{"formula": "Sb2OSe2", "sg": "C2/m", "xc": "r2SCAN+rVV10", "net moment [μB/atom]": 0.00}
{"formula": "CdInAsS", "sg": "R3m", "xc": "r2SCAN+rVV10", "net moment [μB/atom]": 0.00}
{"formula": "columbite magnesium metaniobate", "xc": "HSE06 hybrid DFT", "net moment [μB/atom]": 0.00}
{"formula": "HfRhGa", "sg": "P-62m", "xc": "r2SCAN meta-GGA", "net moment [μB/atom]": 0.00}
{"formula": "Ti10Al3Sb3", "sg": "Fmm2", "xc": "r2SCAN meta-GGA", "net moment [μB/atom]": 0.00}
{"formula": "Y2TeS2", "sg": "Immm", "xc": "r2SCAN+rVV10", "net moment [μB/atom]": 0.00}
{"formula": "LiIrF5", "sg": "C2/c", "xc": "r2SCAN meta-GGA", "net moment [μB/atom]": 0.00}
{"formula": "Zr5CuSn3", "sg": "P63/mcm", "xc": "r2SCAN meta-GGA", "net moment [μB/atom]": 0.00}
{"formula": "Y2CuGe4O12", "sg": "P-1", "xc": "r2SCAN+U+rVV10", "remark": "the magnetic order is undecided", "net moment [μB/atom]": 0.05}
{"formula": "Ag2Ga2TeS3", "sg": "C2", "xc": "r2SCAN+rVV10", "net moment [μB/atom]": 0.00}
{"formula": "CoTa3S6", "sg": "P6322", "xc": "r2SCAN meta-GGA", "remark": "the magnetic order is undecided", "net moment [μB/atom]": 0.00}
{"formula": "Y5S7", "sg": "C2/m", "xc": "r2SCAN meta-GGA", "net moment [μB/atom]": 0.00}
{"formula": "ZrSi2O6", "sg": "C2/c", "xc": "HSE06 hybrid DFT", "net moment [μB/atom]": 0.00}
{"formula": "AgPSe3", "sg": "C2/m", "xc": "r2SCAN meta-GGA", "net moment [μB/atom]": 0.00}
{"formula": "lithium metaantimonate (LiSbO3)", "sg": "R-3", "xc": "r2SCAN meta-GGA", "net moment [μB/atom]": 0.00}
{"formula": "NaGaP", "sg": "P-3m1", "xc": "r2SCAN meta-GGA", "net moment [μB/atom]": 0.00}
{"formula": "SiPN3", "sg": "Pmn21", "xc": "r2SCAN+rVV10", "net moment [μB/atom]": 0.00}
{"formula": "brannerite-type magnesium metavanadate", "xc": "r2SCAN meta-GGA", "net moment [μB/atom]": 0.00}
{"formula": "Pt5In2Al", "sg": "Pbam", "xc": "r2SCAN meta-GGA", "net moment [μB/atom]": 0.00}
{"formula": "Hg2Ge2AsP3", "sg": "C2", "xc": "r2SCAN meta-GGA", "net moment [μB/atom]": 0.00}
{"formula": "L21 Pd2HfAl", "xc": "r2SCAN meta-GGA", "net moment [μB/atom]": 0.00}
{"formula": "Ni2Te3O8", "sg": "C2/c", "xc": "r2SCAN+U", "net moment [μB/atom]": 0.00}
{"formula": "BaCdPF", "sg": "P4/nmm", "xc": "HSE06 hybrid DFT", "net moment [μB/atom]": 0.00}
{"formula": "Ag2CdSiTe4", "sg": "I-42m", "xc": "r2SCAN+rVV10", "net moment [μB/atom]": 0.00}